First-principles data

- GeN4Si2 in Imma: PBE0 calculated smallest direct gap 3.990 eV
- Li8TiGeO8 in Amm2: GGA-PBE energy of formation -2.23 eV per atom